Computed values

Calculations on Ba7Ir6O19 (C2/m) with r2SCAN meta-GGA yield a volumetric mass density of 8.65 g/cc, a ΔE vs. competing phases of 1 meV per atom and a crystal binding energy relative to isolated atoms of 5.37 eV/atom.
When Cu2ZnGeS4 (I-42m) is measured, the band gap is 2.25 eV (stannite, 300 K, direct). Calculations on stannite Cu2ZnGeS4 (I-42m) with an optimally tuned hybrid with spin-orbit coupling yield a calculated VBM–CBM gap of 1.79 eV.